Calculated properties

trigonal Ga<sub>2</sub>Al<sub>2</sub>Sb<sub>3</sub>As in P3m1, #156 by TASK → onset of strong absorption (10 per μm) 2.665 eV, reflectance at 589 nm 29.92 %, refractive index at 589 nm 3.406, extinction coefficient at 589 nm 0.168, refractive index at 193 nm 1.369, extinction coefficient at 193 nm 2.712